Computed values

With r2SCAN+rVV10, we obtain for a BaPd(010) (Cmcm)/TaN(100) (Fm-3m) stack, lattice match 2 an ideal work of separation of 0.917 J m⁻², a shortest nearest-neighbour distance across the interface of 2.75 Å and a contact potential difference Φ(BaPd) − Φ(TaN) of -0.957 eV.
Calculations on ordered Mg0.25Zn0.75Se (I-42m) with DFT-r2SCAN yield a magnetization M of 0.00 Bohr magnetons per atom.
With r2SCAN+rVV10, we obtain for I4/mmm Ba2SnO4(001) on F-43m AlP(110) an ideal work of separation of 0.644 J m⁻², a shortest nearest-neighbour distance across the interface of 1.70 Å and a dipole potential step across the interface of -2.26 eV.
With r2SCAN+rVV10, we obtain for a LaMg3(111) (Fm-3m)/SiC2N4(111) (Pn-3m) stack a shortest nearest-neighbour distance across the interface of 2.25 Å.